Calculated properties

In2GaP2Sb (Cm), (010) surface, 6.3 Å film by r²SCAN+SOC -> ionization potential 5.1 eV
LiMgH3 (R-3), (11-20) face, film thickness 9.9 Å by PBEsol -> electron affinity 2.2 eV
ordered Ba0.5Sr0.5As2F8 (C2/m) by r²SCAN+D3(BJ) (remark: doubtful: the cell and its end members may not have kept one structure) -> energy of mixing from BaAs2F8 and SrAs2F8 in the C2/m structure 8.635 meV/atom
HfZrS2Te2 (Cm) by r²SCAN+D3(BJ) (remark: doubtful: the gap is so narrow that the bands may be crossed or inverted) -> calculated smallest direct gap 0.427 eV
CaHf3Pd12 (P4/mmm), neutral Hf vacancy (site 1 of 2), 32-atom supercell by PBEsol -> density of states within about 0.4 eV of the Fermi level 0.661 states/eV per atom
Er2Si2O7 (C2/m), (110) surface, 5.3 Å film by PBEsol -> net moment 0.5 μB per atom
Zr2NiGe2 (C2/m), Cu incorporated on the Ni sublattice, substituted fraction x = 1/6 by OFR2 (remark: doubtful: it includes the strain energy of another functional's geometry) -> substitution energy 0.7 eV
Ni2AlP (P21/c), (010) face, film thickness 10.9 Å by PBEsol -> surface energy 1.7 J/m²